Simulation summary

Within rev-vdW-DF2//r2SCAN+rVV10, 1-dimethylamino-2-propanol adsorbed on α-cristobalite SiO2(101) with 4.9 single silanols per nm² (intact molecule, surface coverage 0.61 nm^-2) (remark: the same calculation in r2SCAN+rVV10 missed its lab check) is found to have an adsorption energy (negative if bound) of -1.15 eV.